Calculated properties

Calculations on Co2TaGe (space group I4/mmm) with r²SCAN yield an incompressibility of 215 GPa. Calculations on Na3PbSe (space group R-3m) with r2SCAN+rVV10 yield a volume of 27.8 Å³/atom. With HSE06, we obtain for Li2AgF6 (space group P42/mnm) a theoretical direct gap Eg^dir of 2.11 eV. Calculations on ScInSb2 (space group Pm) (no spin) with r2SCAN+rVV10 yield a volume of 29.5 Å³/atom. Calculations on IrV2O7 (space group Pnna) with r2SCAN+rVV10 yield an enthalpy of formation of -1.98 eV atom⁻¹. Calculations on LiLu2TaO6 (space group Pmn21) with r²SCAN yield an enthalpy of formation of -3.41 eV atom⁻¹. As measured, FeO (cubic, Fm-3m) has a density of 5700 kg/m³ (298 K). Calculations on FeO (space group Pnma) with r2SCAN+U yield a D_calc of 5.05 g/cm³. Calculations on Li3TiN2 (space group Ia-3) with r²SCAN yield a net spin moment of 0.00 Bohr magnetons per atom. With r²SCAN, we obtain for Heusler Co2MnSb (space group Fm-3m) a D_calc of 9.18 g/cm³, a formation energy with respect to competing phases of -9 meV/atom, a cohesive energy of the solid of 3.97 eV atom⁻¹ and a N(EF) of 0.20 per eV per atom. With r2SCAN+rVV10, we obtain for CsYMo2O8 (space group P2/c) a D_calc of 4.77 g/cm³ and a cohesive energy of the solid of 6.01 eV atom⁻¹. With r²SCAN, we obtain for Ag2HgZnF4 (space group I-42m) a net spin moment of 0.00 Bohr magnetons per atom. Calculations on Al3SbAs2 (space group Imm2) with r2SCAN+rVV10 yield a D_calc of 3.95 g/cm³, a formation energy with respect to competing phases of 22 meV/atom and a cohesive energy of the solid of 3.82 eV atom⁻¹. With r2SCAN+rVV10, we obtain for Cr2RuS5 (space group Cm) a net spin moment of 0.17 Bohr magnetons per atom. With r²SCAN, we obtain for AuScO (space group Pbam) a volume of 15.0 Å³/atom. With r2SCAN+rVV10, we obtain for Fe2Ga2Te5 (space group Pmmn) a maximum local moment m_max of 3.10 μB, a μ0M of 0.00 T, an absolute value of the spin polarization at EF of 0.00 % and an energy advantage of parallel spin alignment over the best alternative arrangement of -69 meV per magnetic atom. Calculations on Ni2Pd2Cu (001) (space group I4/mmm) with r²SCAN yield a surface formation energy of 1.76 J m-2. Calculations on CuRu3O8 (space group Cmmm) with r2SCAN+U yield an enthalpy of formation of -1.13 eV atom⁻¹. Calculations on Cd13Br24 (space group P-3) with HSE06 yield a theoretical direct gap Eg^dir of 1.27 eV. Calculations on TlAgSe (space group P4/nmm) with HSE06 with spin-orbit coupling yield a theoretical band-gap energy of 0.80 eV. Calculations on L11 PtCu with r²SCAN yield a volume of 13.6 Å³/atom. With r²SCAN, we obtain for Co6Si2B (11-20) (space group P-62m) a surface formation energy of 2.34 J m-2. Calculations on Al3CrO6 (space group R-3) with HSE06 yield a net spin moment of 0.00 Bohr magnetons per atom. Calculations on In3P2 (space group Cmc2_1) with r2SCAN+rVV10 yield a volume of 26.3 Å³/atom. Calculations on Fe3ReO8 (10-1) (space group P1) with r²SCAN yield a surface formation energy of 0.38 J m-2.